C14H14N2O3 in P-1 by r²SCAN+rVV10 → average Bader volume per C atom 8.9 Å3, average Bader volume per H atom 6.0 Å3, average Bader volume per O atom 16.1 Å3, average Bader volume per N atom 12.6 Å3
C5H9NO5Rh in P-1 by r²SCAN+rVV10 → average Bader volume per N atom 11.2 Å3, average Bader volume per H atom 6.1 Å3, average Bader volume per Rh atom 13.4 Å3, average Bader volume per C atom 7.5 Å3, average Bader volume per O atom 15.2 Å3
Mg<sub>2</sub>NiRhGe<sub>2</sub> in Ibam by DFT-r2SCAN → average Bader volume per Mg atom 6.3 Å3, average Bader volume per Ni atom 14.2 Å3, average Bader volume per Rh atom 19.6 Å3, average Bader volume per Ge atom 25.5 Å3
Sc<sub>5</sub>Mg<sub>2</sub>Ni<sub>2</sub>Au in P4/mbm by DFT-r2SCAN → average Bader volume per Sc atom 13.4 Å3, average Bader volume per Mg atom 16.1 Å3, average Bader volume per Ni atom 33.0 Å3, average Bader volume per Au atom 35.3 Å3
Na<sub>5</sub>MoO<sub>5</sub> in C2/m by r²SCAN+U → average Bader volume per Na atom 8.7 Å3, average Bader volume per Mo atom 10.0 Å3, average Bader volume per O atom 16.9 Å3
Hf<sub>2</sub>Ti<sub>4</sub>In<sub>2</sub>N in I4/mmm by DFT-r2SCAN → average Bader volume per Hf atom 18.6 Å3, average Bader volume per Ti atom 13.1 Å3, average Bader volume per In atom 27.4 Å3, average Bader volume per N atom 12.3 Å3
La<sub>3</sub>CoGe<sub>2</sub> in Pnma by DFT-r2SCAN → average Bader volume per La atom 25.4 Å3, average Bader volume per Co atom 18.8 Å3, average Bader volume per Ge atom 31.1 Å3
Fe<sub>15</sub>Ni in Pm-3m by DFT-r2SCAN → average Bader volume per Fe atom 11.6 Å3, average Bader volume per Ni atom 12.4 Å3
tin(IV) pyrophosphate in P-1 by DFT-r2SCAN → average Bader volume per Sn atom 9.3 Å3, average Bader volume per P atom 2.8 Å3, average Bader volume per O atom 16.3 Å3
Co<sub>4</sub>PdIn<sub>5</sub> in P4/mmm by DFT-r2SCAN → average Bader volume per Pd atom 18.1 Å3, average Bader volume per Co atom 14.1 Å3, average Bader volume per In atom 16.6 Å3
Sr<sub>3</sub>Pd<sub>4</sub>In<sub>4</sub> in I-43m by DFT-r2SCAN → average Bader volume per Sr atom 21.7 Å3, average Bader volume per Pd atom 24.6 Å3, average Bader volume per In atom 29.2 Å3
LaMg<sub>3</sub>Ni<sub>2</sub> in C2/m by DFT-r2SCAN → average Bader volume per La atom 24.8 Å3, average Bader volume per Mg atom 9.0 Å3, average Bader volume per Ni atom 34.9 Å3